Simulation summary

SrTe3O8 (P42/m) by r²SCAN -> density 6.21 g/cm^3, atomization energy per atom 4.15 eV per atom
Th3P4-type Nd$_3$S$_4$ by r²SCAN -> density 5.87 g/cm^3, energy relative to the most stable decomposition products 39 meV/atom, D(E$_F$) 0.69 per eV per atom [measured: density 6.02 g/cm³ (x-ray)]
Tl$_6$Te$_3$S (C2/m) by r²SCAN+rVV10 -> density 8.43 g/cm^3, energy relative to the most stable decomposition products 41 meV/atom, atomization energy per atom 2.77 eV per atom, D(E$_F$) 0.03 per eV per atom
Mn$_2$FeB$_2$ (P4/mbm) by r²SCAN -> density 6.96 g/cm^3, energy relative to the most stable decomposition products 37 meV/atom, atomization energy per atom 5.04 eV per atom, D(E$_F$) 0.52 per eV per atom
Ta$_2$Al$_4$C$_5$ (R-3m) by r²SCAN -> density 7.15 g/cm^3, energy relative to the most stable decomposition products 43 meV/atom, atomization energy per atom 6.55 eV per atom, D(E$_F$) 0.13 per eV per atom
Zr5Ga4 (P63/mcm) by r²SCAN+rVV10 -> density 7.04 g/cm^3, energy relative to the most stable decomposition products 50 meV/atom, atomization energy per atom 5.28 eV per atom, D(E$_F$) 0.93 per eV per atom
HoCd3Pb (Cmmm) by r²SCAN -> density 9.89 g/cm^3, energy relative to the most stable decomposition products 9 meV/atom, D(E$_F$) 0.35 per eV per atom
Ba$_3$Fe$_3$TaSi$_2$O$_{14}$ (P321) by r²SCAN -> density 5.17 g/cm^3, energy relative to the most stable decomposition products 0 meV/atom, atomization energy per atom 6.11 eV per atom